When Ca5Y4Ge10 [Cmmm] is calculated with r2SCAN, the magnetization M is 0.00 μB/atom. We ran r2SCAN+rVV10 on HfZr2N3 [I4/mmm] and found that its magnetization M is 0.00 μB/atom. We ran r2SCAN on V2InC [P63/mmc] and found that its magnetization M is 0.00 μB/atom. We ran r2SCAN on RuIrSn6 [C2221] and found that its magnetization M is 0.00 μB/atom. We ran r2SCAN on magnesium chromate (MgCrO4) [R-3c] and found that its magnetization M is 0.00 μB/atom. When Bi2Mg3O6(OH)4 [Cm] is calculated with r2SCAN+rVV10, the magnetization M is 0.00 μB/atom. When BaZrSeS2 [Pnma] is calculated with r2SCAN+rVV10, the magnetization M is 0.00 μB/atom. We ran r2SCAN+rVV10 on (CH4)8(CS2) [C2] and found that its magnetization M is 0.00 μB/atom. We ran r2SCAN+rVV10 on Rb2C10Te3 [P2/m] and found that its magnetization M is 0.00 μB/atom. We ran r2SCAN+rVV10 on Cs2SiSb2 [Pccn] and found that its magnetization M is 0.00 μB/atom. When NbMnCo2Sb2 [I-42d] is calculated with r2SCAN, the magnetization M is 0.67 μB/atom. We ran r2SCAN+U on manganese gallate (MnGa2O4) [R-3] (remark: the magnetic order is undecided) and found that its magnetization M is 0.71 μB/atom. When ordered MgSn0.25Ge2.75Se6 [P312] is calculated with r2SCAN+rVV10, the magnetization M is 0.00 μB/atom. We ran r2SCAN on ZrAl2Ge [Pmma] and found that its magnetization M is 0.00 μB/atom. When Mg6VO8 [Fm-3m] is calculated with r2SCAN+U (remark: the magnetic order is undecided), the magnetization M is 0.07 μB/atom. When Pr3CBr5 [C2/m] is calculated with r2SCAN+rVV10 (remark: 4f moments left out), the magnetization M is 0.00 μB/atom.